Simulation summary

According to r2SCAN-D4//ωB97X-D3(BJ), gaseous Ir(OH)⁺ (quartet, cation of: hydroxoiridium) (remark: the doublet is spin-contaminated, so the true gap may differ much) has a doublet-state electronic energy with respect to the quartet state of 0.35 eV.
At the B2GP-PLYP-D3(BJ)//ωB97X-D3(BJ) level, gaseous NiCl2(NMe3)⁺ (quartet, in loosely held pieces, cation of: dichloro(trimethylamine)nickel) (remark: the doublet is spin-contaminated, so the true gap may differ much) shows a doublet-state electronic energy with respect to the quartet state of 0.57 eV.